Within HSE06, SrCaNF (space group R3m) is found to have a calculated VBM–CBM gap of 2.85 eV.

Within HSE06, triclinic CsCaCo$_{2}$Cl$_{8}$ (space group P-1, #2) is found to have a calculated VBM–CBM gap of 0.27 eV.